O diffusion along the coincidence interface of Mo(110) with N-terminated WC-type TaN(0001), matched at 15:14 surface cells, rotated by 0.4°, TaN strained by 1.4% and -0.7%
functional: DFT (r2SCAN)
remark: this method missed its lab check; an idealized interface; metastable, as the host can rebuild around the defect; the path in the bulk is nearly flat, and its top is unsure
minimum activation energy over directions, referenced to bulk diffusion: 1.90 eV
lowest grain-boundary diffusion activation energy relative to bulk, including the segregation energy: -0.49 eV